[r2SCAN with a full core hole] a-InGaZnO (In:Ga:Zn = 2:1:3), mean spectrum of 8 random O atoms, non-defective cell, melt-quench realization 6, spectrum broadened by 1 eV, photon energies calibrated using the experimental ZnO peak (remark: such values missed their lab check; a learned potential made the glass): onset of the O K-edge absorption (where the cross-section reaches 0.25 Mb) = 531.82 eV, centroid of the O K-edge absorption (over 528 to 548 eV) = 538.39 eV, peak energy of the O K-edge absorption (1st of 2 peaks) = 534.2 eV, peak energy of the O K-edge absorption (2nd of 2 peaks) = 538.3 eV
[r2SCAN with half a core hole] a-InGaZnO (In:Ga:Zn = 1:1:2), O atom (neighbours Zn at 1.89 Å (which has 4 O), Zn at 2.04 Å (5 O), Zn at 2.09 Å (4 O), Zn at 2.10 Å (4 O)), non-defective cell, melt-quench realization 6, spectrum broadened by 1 eV, photon energies calibrated using the experimental ZnO peak (remark: such values missed their lab check; a learned potential made the glass): onset of the O K-edge absorption (where the cross-section reaches 0.25 Mb) = 531.95 eV, centroid of the O K-edge absorption (over 528 to 548 eV) = 538.47 eV, peak energy of the O K-edge absorption (1st of 2 peaks) = 535.4 eV, peak energy of the O K-edge absorption (2nd of 2 peaks) = 547.1 eV
[LAK with a full core hole on r2SCAN geometries] a-InGaZnO (In:Ga:Zn = 3:1:2), random O atom, no defects introduced (remark: such values missed their lab check; a learned potential made the glass): onset of the O K-edge absorption (where the cross-section reaches 0.25 Mb, with 1 eV broadening, calibrated to ZnO's measured peak, mean over 56 sites) = 531.76 eV, onset of the O K-edge absorption (where the cross-section reaches 0.25 Mb, with 1 eV broadening, calibrated to ZnO's measured peak, lowest of 56 sites) = 530.82 eV, onset of the O K-edge absorption (where the cross-section reaches 0.25 Mb, with 1 eV broadening, calibrated to ZnO's measured peak, highest of 56 sites) = 532.84 eV, scatter (1σ) of the onset of the O K-edge absorption (over 56 sites) = 0.45 eV, onset of the O K-edge absorption (where the cross-section reaches 0.25 Mb, with 1 eV broadening, calibrated to ZnO's measured peak, mean over the 3 sites where it's bonded to 2 In and 1 Ga) = 531.71 eV, onset of the O K-edge absorption (where the cross-section reaches 0.25 Mb, with 1 eV broadening, calibrated to ZnO's measured peak, mean over the 4 sites where it's bonded to 2 In, 1 Ga and 1 Zn) = 532.05 eV
[r2SCAN with half a core hole] a-InGaZnO (In:Ga:Zn = 1:2:1), O atom (of a hydroxyl; neighbours Ga at 1.95 Å (which has 5 O), Zn at 1.97 Å (4 O); H at 0.990 Å; 0.99 Å from the defect) at interstitial H (charge +1; as a hydroxyl; nearest metals Zn at 2.2 Å, Zn at 2.6 Å, Ga at 2.7 Å, Ga at 2.8 Å and In at 2.9 Å), spectral broadening 1 eV, measured ZnO peak used as the energy calibration standard (remark: such values missed their lab check; a learned potential made the glass): onset of the O K-edge absorption (where the cross-section reaches 0.25 Mb) = 534.06 eV, centroid of the O K-edge absorption (over 528 to 548 eV) = 540.42 eV, peak energy of the O K-edge absorption (1st of 3 peaks) = 536.4 eV, peak energy of the O K-edge absorption (2nd of 3 peaks) = 539.9 eV, peak energy of the O K-edge absorption (3rd of 3 peaks) = 541.5 eV
[r2SCAN with half a core hole] amorphous oxide of In and Ga in the atomic ratio 1:5, O atom (neighbours Ga at 1.86 Å (which has 4 O), Ga at 1.87 Å (4 O), Ga at 1.89 Å (4 O)), non-defective cell, melt-quench realization 5, spectrum broadened by 1 eV, photon energies calibrated using the experimental ZnO peak (remark: such values missed their lab check; a learned potential made the glass): onset of the O K-edge absorption (where the cross-section reaches 0.25 Mb) = 533.33 eV, centroid of the O K-edge absorption (over 528 to 548 eV) = 539.52 eV, peak energy of the O K-edge absorption (1st of 4 peaks) = 535.2 eV, peak energy of the O K-edge absorption (2nd of 4 peaks) = 537.2 eV, peak energy of the O K-edge absorption (3rd of 4 peaks) = 540.2 eV, peak energy of the O K-edge absorption (4th of 4 peaks) = 546.9 eV
[r2SCAN with half a core hole] InGaZnO₄ in a low-density amorphous state at 5.24 g/cm³, O atom (neighbours Ga at 1.82 Å (which has 4 O), Ga at 1.85 Å (4 O), Zn at 1.94 Å (4 O)), non-defective cell, melt-quench realization 7, spectrum broadened by 1 eV, photon energies calibrated using the experimental ZnO peak (remark: such values missed their lab check; a learned potential made the glass): onset of the O K-edge absorption (where the cross-section reaches 0.25 Mb) = 532.98 eV, centroid of the O K-edge absorption (over 528 to 548 eV) = 539.18 eV, peak energy of the O K-edge absorption (1st of 2 peaks) = 536.2 eV, peak energy of the O K-edge absorption (2nd of 2 peaks) = 538.5 eV
[LAK with a full core hole on r2SCAN geometries] amorphous oxide of Ga and Zn in the atomic ratio 1:2, O atom (neighbours Ga at 1.86 Å (which has 4 O), Ga at 1.91 Å (4 O), Zn at 2.05 Å (4 O), Zn at 2.05 Å (4 O); 3.43 Å from the defect) at an O vacancy (charge +2; the missing O was bonded to 1 Ga and 2 Zn; nearest metals Zn at 2.5 Å, Zn at 2.5 Å, Ga at 2.9 Å, Ga at 3.1 Å and Ga at 3.4 Å), spectral broadening 1 eV, measured ZnO peak used as the energy calibration standard (remark: such values missed their lab check; a learned potential made the glass; includes a lasting rearrangement of the glass): onset of the O K-edge absorption (where the cross-section reaches 0.25 Mb) = 532.83 eV, centroid of the O K-edge absorption (over 528 to 548 eV) = 539.02 eV, peak energy of the O K-edge absorption (1st of 2 peaks) = 534.7 eV, peak energy of the O K-edge absorption (2nd of 2 peaks) = 537.8 eV
[r2SCAN with a full core hole] amorphous Ga-Zn oxide (Ga:Zn = 1:1), O atom (neighbours Ga at 1.84 Å (which has 4 O), Zn at 1.93 Å (4 O), Zn at 2.12 Å (4 O), Zn at 2.20 Å (4 O)), defect-free, quenched sample 8, 1 eV broadening, energy scale calibrated to ZnO's measured peak (remark: such values missed their lab check; a learned potential made the glass): onset of the O K-edge absorption (where the cross-section reaches 0.25 Mb) = 532.55 eV, centroid of the O K-edge absorption (over 528 to 548 eV) = 538.55 eV, peak energy of the O K-edge absorption (1st of 2 peaks) = 534.9 eV, peak energy of the O K-edge absorption (2nd of 2 peaks) = 544.0 eV
[r2SCAN with half a core hole] amorphous oxide of In and Zn in the atomic ratio 1:5, O atom (neighbours Zn at 1.93 Å (which has 4 O), Zn at 1.94 Å (4 O), Zn at 2.01 Å (5 O), Zn at 2.18 Å (5 O)), non-defective cell, melt-quench realization 2, spectrum broadened by 1 eV, photon energies calibrated using the experimental ZnO peak (remark: such values missed their lab check; a learned potential made the glass): onset of the O K-edge absorption (where the cross-section reaches 0.25 Mb) = 531.87 eV, centroid of the O K-edge absorption (over 528 to 548 eV) = 538.71 eV, peak energy of the O K-edge absorption (1st of 4 peaks) = 536.0 eV, peak energy of the O K-edge absorption (2nd of 4 peaks) = 539.0 eV, peak energy of the O K-edge absorption (3rd of 4 peaks) = 543.1 eV, peak energy of the O K-edge absorption (4th of 4 peaks) = 547.4 eV
[r2SCAN with a full core hole] amorphous In-Ga oxide (In:Ga = 1:2), O atom (neighbours Ga at 1.86 Å (which has 4 O), Ga at 1.96 Å (5 O), Ga at 2.17 Å (5 O), In at 2.28 Å (7 O)), defect-free, quenched sample 1, 1 eV broadening, energy scale calibrated to ZnO's measured peak (remark: such values missed their lab check; a learned potential made the glass): onset of the O K-edge absorption (where the cross-section reaches 0.25 Mb) = 532.75 eV, centroid of the O K-edge absorption (over 528 to 548 eV) = 538.84 eV, peak energy of the O K-edge absorption (1st of 4 peaks) = 534.3 eV, peak energy of the O K-edge absorption (2nd of 4 peaks) = 536.3 eV, peak energy of the O K-edge absorption (3rd of 4 peaks) = 538.5 eV, peak energy of the O K-edge absorption (4th of 4 peaks) = 543.5 eV
[r2SCAN with half a core hole] amorphous oxide of In and Zn in the atomic ratio 2:1, mean spectrum of 8 random O atoms, non-defective cell, melt-quench realization 2, spectrum broadened by 1 eV, photon energies calibrated using the experimental ZnO peak (remark: such values missed their lab check; a learned potential made the glass): onset of the O K-edge absorption (where the cross-section reaches 0.25 Mb) = 531.27 eV, centroid of the O K-edge absorption (over 528 to 548 eV) = 538.49 eV, peak energy of the O K-edge absorption (1st of 2 peaks) = 533.3 eV, peak energy of the O K-edge absorption (2nd of 2 peaks) = 539.0 eV
[r2SCAN with half a core hole] a-InGaZnO (In:Ga:Zn = 3:2:1), mean spectrum of 8 random O atoms, non-defective cell, melt-quench realization 1, spectrum broadened by 1 eV, photon energies calibrated using the experimental ZnO peak (remark: such values missed their lab check; a learned potential made the glass): onset of the O K-edge absorption (where the cross-section reaches 0.25 Mb) = 531.40 eV, centroid of the O K-edge absorption (over 528 to 548 eV) = 538.73 eV, peak energy of the O K-edge absorption (1st of 2 peaks) = 533.6 eV, peak energy of the O K-edge absorption (2nd of 2 peaks) = 537.3 eV
[r2SCAN with a full core hole] amorphous oxide of In and Ga in the atomic ratio 3:1, O atom (neighbours In at 2.02 Å (which has 4 O), In at 2.10 Å (5 O), In at 2.12 Å (6 O); 3.16 Å from the defect) at an O vacancy (charge +2; the missing O was bonded to 2 In and 1 Ga; nearest metals Ga at 2.1 Å, In at 2.5 Å, In at 2.7 Å, In at 3.1 Å and In at 3.2 Å), spectral broadening 1 eV, measured ZnO peak used as the energy calibration standard (remark: such values missed their lab check; a learned potential made the glass): onset of the O K-edge absorption (where the cross-section reaches 0.25 Mb) = 531.16 eV, centroid of the O K-edge absorption (over 528 to 548 eV) = 538.43 eV, peak energy of the O K-edge absorption (1st of 4 peaks) = 533.0 eV, peak energy of the O K-edge absorption (2nd of 4 peaks) = 536.2 eV, peak energy of the O K-edge absorption (3rd of 4 peaks) = 538.3 eV, peak energy of the O K-edge absorption (4th of 4 peaks) = 544.2 eV
[LAK with a full core hole on r2SCAN geometries] a-InGaZnO (In:Ga:Zn = 2:2:1), O atom (neighbours Ga at 1.89 Å (which has 4 O), In at 2.13 Å (5 O), In at 2.27 Å (5 O), In at 2.32 Å (5 O)), non-defective cell, melt-quench realization 7, spectrum broadened by 1 eV, photon energies calibrated using the experimental ZnO peak (remark: such values missed their lab check; a learned potential made the glass): onset of the O K-edge absorption (where the cross-section reaches 0.25 Mb) = 531.97 eV, centroid of the O K-edge absorption (over 528 to 548 eV) = 538.50 eV, peak energy of the O K-edge absorption (1st of 3 peaks) = 533.8 eV, peak energy of the O K-edge absorption (2nd of 3 peaks) = 538.1 eV, peak energy of the O K-edge absorption (3rd of 3 peaks) = 540.2 eV
[r2SCAN with a full core hole] amorphous Ga-Zn oxide (Ga:Zn = 5:1), O atom (neighbours Ga at 1.83 Å (which has 4 O), Ga at 1.96 Å (5 O), Ga at 1.97 Å (5 O)), defect-free, quenched sample 7, 1 eV broadening, energy scale calibrated to ZnO's measured peak (remark: such values missed their lab check; a learned potential made the glass): onset of the O K-edge absorption (where the cross-section reaches 0.25 Mb) = 532.11 eV, centroid of the O K-edge absorption (over 528 to 548 eV) = 539.11 eV, peak energy of the O K-edge absorption (1st of 3 peaks) = 534.0 eV, peak energy of the O K-edge absorption (2nd of 3 peaks) = 540.9 eV, peak energy of the O K-edge absorption (3rd of 3 peaks) = 544.7 eV
[r2SCAN with half a core hole] a-InGaZnO (In:Ga:Zn = 2:3:1), O atom (neighbours Ga at 1.94 Å (which has 4 O), Ga at 2.00 Å (4 O), In at 2.16 Å (6 O), In at 2.52 Å (6 O); 1.98 Å from the defect) at an O vacancy (charge 0; the missing O was bonded to 1 In and 2 Ga; nearest metals In at 1.6 Å, Ga at 1.8 Å, Ga at 2.1 Å, In at 2.9 Å and In at 3.6 Å), spectral broadening 1 eV, measured ZnO peak used as the energy calibration standard (remark: such values missed their lab check; a learned potential made the glass): onset of the O K-edge absorption (where the cross-section reaches 0.25 Mb) = 531.77 eV, centroid of the O K-edge absorption (over 528 to 548 eV) = 538.61 eV, peak energy of the O K-edge absorption (1st of 4 peaks) = 534.4 eV, peak energy of the O K-edge absorption (2nd of 4 peaks) = 538.0 eV, peak energy of the O K-edge absorption (3rd of 4 peaks) = 543.0 eV, peak energy of the O K-edge absorption (4th of 4 peaks) = 546.8 eV